amorphous InGaZnO_x (In/Ga/Zn molar ratio 2/1/1), O atom (bonded to 2 In, 1 Ga and 1 Zn; 2.88 Å from the defect) at interstitial H (charge +1; as a hydroxyl; nearest metals In at 2.5 Å, Ga at 2.7 Å, In at 2.7 Å, In at 2.8 Å and In at 3.1 Å) by HSE06 on r2SCAN geometries (remark: such values missed their lab check; a learned potential made the glass) -> quadrupole coupling C_Q of ¹⁷O -1.05 MHz